Simulation summary

crystal	space group	system	method	calculated band gap E$_g$ [eV]
CdNiC2O6	R-3	-2% biaxial strain in the (0001) plane	TASK	2.80